rev-vdW-DF2 predicts that the band of the Si-N stretch of NH2 bonded to Si (mixed with the motion of the slab's own bonds; rock of NH2 bonded to Si; 5 modes per cell) at the reacting site after the step N-H* + HfI4 → N-HfI3* + HI on (0001) face of beta-Si$_{3}$N$_{4}$ carrying 6.0 NH$_{2}$ sites and 6.0 NH sites per nm² (computational cell 1.5 nm² in area) (remark: not checked against measurements; the product may have lower forms) has a surface-normal component of the infrared intensity per cell of 130 km/mol.
HISS + transition-state theory with r²SCAN prefactors predicts that hydrogen interstitial (H_i) in a-In-Sn-Zn-O with In:Sn:Zn = 4:1:1 (realization no. 4 of the 150-atom cell) (remark: a learned potential made the glass; the activation energy is too high, to judge by measurements on In-Ga-Zn oxides) has a diffusion activation energy of the defect (charge state +1, 100–400 °C) of 1.19 eV and a log₁₀(D₀ / cm² s⁻¹) for charge state +1, 100–400 °C of -1.5.
DD-PBE0 on HSE06 geometries predicts that the Mg$_\text{Zr}$–C$_\text{O}$ complex in monoclinic zirconia (space group P2$_{1}$/c) (charge 0, spin 1, on the O site with 3 Zr at a mean 2.09 Å, about C1 symmetry, nucleus: Mg with 6 O at 2.00 to 2.34 Å and 1 C at 2.40 Å, part of the defect, 2.4 Å from the atom with the most spin) has a spin density integrated over the atom's Voronoi cell of 0.022 electrons.
harmonic transition-state theory on RPBE//rev-vdW-DF2 predicts that WO$_{2}$Cl$_{2}$* dissociation into WOCl$_{2}$* and O* on the Si-terminated (112) surface of tetragonal WSi$_{2}$ with 7.2 preadsorbed H atoms per nm² (slab area 1.24 × 10⁻¹⁴ cm² per cell) (remark: the layer rearranges into a higher form than its reference, and a lower one may exist; may be too fast, as any rise to the separated fragments isn't counted) has a log₁₀ of the forward rate constant k$_{f}$ (s⁻¹) at 200 °C of 2.0, a log₁₀ of the forward rate constant k$_{f}$ (s⁻¹) at 300 °C of 3.9 and a log₁₀ of the forward rate constant k$_{f}$ (s⁻¹) at 400 °C of 5.1.
PBEsol on HSE06 geometries gives an O vacancy (charge 0; 0.2 Å into the Si from the Si/SiO2 interface at the channel's lower face; nearest its centre are Si at 1.3 Å, Si at 1.3 Å and O at 2.3 Å) in a stack of HfO2/SiO2 on Si(001) (remark: atoms' shifts narrowly missed their lab check; one small model of the interface) a defect-induced initial-state ΔE$_{B}$(Si 2p) for one atom at a distance of 3.6 Å from the defect center of -0.13 eV, a defect-induced initial-state ΔE$_{B}$(O 1s) for one atom at a distance of 3.9 Å from the defect center of 0.00 eV and a defect-induced initial-state ΔE$_{B}$(Si 2p) for one atom at a distance of 4.2 Å from the defect center of -0.01 eV.
rev-vdW-DF2//r²SCAN+rVV10 predicts that octafluorocyclobutane adsorbed on hydroxylated rutile SnO2(110), with 4.7 terminal OH and 4.7 bridging OH per nm² (molecularly adsorbed at 0.78 per nm²) (remark: not checked against measurements; depends on the slab's thickness) has a binding energy to the surface (negative if bound) of -0.32 eV.
ωB97X-D3(BJ) predicts that the gas-phase ligand exchange Ti(CH3)2Cp2 + Zn(C2H5)2 → Ti(C2H5)(CH3)Cp2 + Zn(C2H5)(CH3) has a Ti–C internuclear separation for the new bond in the first-listed product of 2.16 Å, a Mayer bond order of the new Ti-C bond in the first product of 1.04, a Hirshfeld charge q(Ti) in the first product of 0.33 e, a length of the newly formed Zn–C bond in the second product of 1.94 Å, a MBO of the newly formed Zn–C bond in product 2 of 1.01 and a q(Zn) (Hirshfeld, second product) of 0.48 e.
r2SCAN gives an O atom (bonded to 2 In and 3 Zn at 1.98 to 2.38 Å) in amorphous indium gallium zinc oxide with an atomic ratio of In:Ga:Zn = 5:1:6 (defect-free, melt-quenched sample 6) (remark: such values missed their lab check; a learned potential made the glass) a ¹⁷O quadrupolar coupling constant C_Q of 2.65 MHz and an EFG asymmetry parameter η of 0.47.
r2SCAN predicts that an isolated [100] nanowire with a diameter of 1.02 nm, made of hafnium nitride (space group Fm-3m) (32 atoms per unit cell, composition Hf$_{16}$N$_{16}$) has an average bond length change upon relaxation from the ideal cut of -0.9 % and a maximum internuclear distance across the wire of 9.3 Å.
HSE06 ΔSCF on r²SCAN geometries gives the Sc$_\text{Al}$–B$_\text{Al}$ complex in 2H-aluminum nitride (charge 0, atom: N with 1 B at 1.62 Å, 2 Al at 1.91 to 1.92 Å and 1 Sc at 2.08 Å, 1.6 Å from the defect) (remark: such values missed their lab check) a N 1s core-level shift relative to the perfect crystal of -0.12 eV.
r²SCAN on HSE06 geometries predicts that the Mg$_\text{Hf}$–C$_\text{O}$ complex in monoclinic hafnium oxide (space group P2$_{1}$/c) (charge -1, spin 1/2, on the O site with 3 Hf at a mean 2.08 Å, about C1 symmetry, nucleus: O with 4 Hf at 2.11 to 2.28 Å, 2.54 Å from the atom with the most spin) (remark: this charge is never the stable one; the sign means little, as η is near 1) has a ¹⁷O NQCC of -1.09 MHz.
HSE06 on r²SCAN+rVV10 geometries gives Be and Zr co-doped wurtzite AlN (8.33% and 8.33% of cation sites, respectively) (zero pressure, single Al$_{40}$Be$_{4}$Zr$_{4}$N$_{48}$ SQS realization, uniform (no nucleation or domain walls) switching through the layered hexagonal structure) a calculated band gap (at the transition state) of 3.04 eV.
r²SCAN + one-dimensional multiphonon theory with HSE06 coupling predicts that Te$_\text{O}$ in α-alumina (space group R-3c) (M$_{tot}$ = 1 μ_B at q = +1, M$_{tot}$ = 0 μ_B at q = 0) (remark: such values missed their lab check badly, and real capture can be far faster) has a direct non-radiative multiphonon capture cross-section for holes at 300 K, defect initially in charge state 0 of 2.8e-22 cm².
rev-vdW-DF2 gives Al(CH3CH(CH2)CH3)2(N(CH3)2) adsorbed on Al-terminated D023-ZrAl3(110) (remark: some starts fell apart, so it may be short-lived) an adsorption zero-point energy difference, adsorbed minus free state of 0.01 eV, a net adsorbate charge (Bader partitioning of the electron density) of -0.62 e, a work function change upon adsorption at one adsorbate per 2.45 nm² of -0.24 eV and an upper end of the adsorbate's harmonic vibrational spectrum of 3006 1/cm.
rev-vdW-DF2 predicts that an ordered monolayer of the phosphonic acid C12H27O3P (R-PO(OH)2 → RPO3* + H2, R = dodecyl) on bare Rh(111) (4.02 molecules per nm², 1 per cell) (remark: this kind of calculation missed its lab check; such changes were mostly too negative) has a work function shift ΔΦ on coating of -1.13 eV.
harmonic transition-state theory on rev-vdW-DF2 gives the reaction Cu(hfac)(vtms)* → Cu(vtms)* + hfac* on Al/Cu-terminated θ-CuAl2(101) (hfac: hexafluoroacetylacetonate, vtms: vinyltrimethylsilane, SiC5H12) (remark: this method missed its lab check on barriers) a log₁₀ of the forward rate constant k$_{f}$ (s⁻¹) at 200 °C of 11.9, a log₁₀ of the forward rate constant k$_{f}$ (s⁻¹) at 300 °C of 12.0, a log₁₀ of the forward rate constant k$_{f}$ (s⁻¹) at 400 °C of 12.1 and a log₁₀ of the surface reaction probability per collision from the gas phase at 300 °C of 0.0.